Calculated properties

Within DFT (PBEsol), Mo substituting for Ta (site 2 of 2) in Ta4VC5 [R-3m] (1 in 16) (remark: doubtful: the cells may differ in a second way, such as a distortion that only some of them made, so their differences needn't come from the stated change) is found to have an electronic density of states near the Fermi level (within about 0.4 eV) of 0.349 states/eV per atom.
A neutral Hf monovacancy in HfNbCN [#123] (+1.5% biaxial epitaxial strain on (001) (ordered-phase indexing), 32-atom simulation cell) was studied in AM05, where its electronic density of states near the Fermi level (within about 0.4 eV) equals 0.337 states/eV per atom.
The (1 0 0) surface plane of CoNiGe2 [#31] (t_film = 6.8 Å) was studied in BLYP, where its electronic density of states near the Fermi level (within about 0.4 eV) equals 0.729 states/eV per atom.
Ge substituting for P (site 2 of 2) in Al2PSb [Ima2] (1 in 8) was studied in PET-MAD-S 1.6 (machine-learned potential), where its energy of substitution equals 1.62 eV.
Neutral Nb on the Al site (site 1 of 5) in NbMoAl10 [#149] (vs. pure elements, 36 atoms/cell) was studied in DFT (PBEsol), where its ΔEf equals 0.28 eV.
The (0001) surface of beta-MoSi2 [P6222] (8.8 Å film) was studied in SCAN (remark: doubtful: it includes the strain energy of another functional's geometry), where its specific surface energy equals 2.25 J m-2.
Within DFT (PBE), Pd incorporated on the Pt sublattice in CoPtNiAl3 [#12] (1 in every 4 substituted) (remark: doubtful) is found to have a net spin magnetization integrated over the cell of 2.314 Bohr magnetons.
A neutral O vacancy (4-fold site) in ZrO2 [Pca21] (24-atom cell, Zr-rich) was studied in r2SCAN meta-GGA, where its ΔEf equals 0.71 eV.
Measurements on undoped GaP (phase not stated) find a band gap of 2.26 eV (indirect, approximate). Within PBE+D3, a neutral P interstitial in GaP [I-4m2] (under +1.2% of biaxial strain in the (001) plane, 32-atom cell) is found to have a calculated largest eigenvalue gap in the neighborhood of the Fermi level of 0.901 eV and a calculated energy separation between the highest filled and lowest empty states of 0.000 eV.
Within rev-vdW-DF2, a neutral Se vacancy (site 3 of 4) in a sheet of GeSb2Se4 (28-atom cell) (remark: doubtful) is found to have an electron work function of 4.90 eV.
The (1 1 0) surface plane of chalcopyrite magnesium silicon phosphide (t_film = 12.2 Å) was studied in DFT (PBE), where its specific surface energy equals 0.78 J m-2.
Within DFT (PBE), In5GaP6 [#157] (remark: doubtful) is found to have a mean clamped-ion dielectric constant of 11.85 and a n∞ (orientational average) of 3.442.
Within r²SCAN+D3(BJ), P incorporated on the S sublattice (site 3 of 4) in HfSnS4 [#156] (1 in every 16 substituted) is found to have a net spin magnetization integrated over the cell of 1.002 Bohr magnetons and a largest local spin magnetic moment μ_spin of 0.263 Bohr magnetons.
Within DFT-LDA, a sheet of Sn2SSe3 [Cm] (3 layers) (remark: doubtful) is found to have an E_vac − E_CBM of 5.48 eV.
A neutral Se vacancy (site 3 of 4) in MoSSe [P3m1] (36-atom cell, from the pure elements) was studied in PBE+D3(BJ), where its ΔEf equals 2.82 eV.
Within SevenNet-0 (machine-learned potential), a neutral interstitial O atom in SnSi5Ge6 [#156] (vs. pure elements, 36 atoms/cell) is found to have a ΔEf of -2.03 eV.